Within DFT-r2SCAN, Pb substituting for In in Ag5In [P-62m] (1 in 6) is found to have an energy of substitution of 0.69 eV. Within OFR2, Pt substituting for Zn in Ba2ZnO3 [C2/c] (1 in 4) (remark: doubtful: it includes the strain energy of another functional's geometry) is found to have an energy of substitution of 3.14 eV.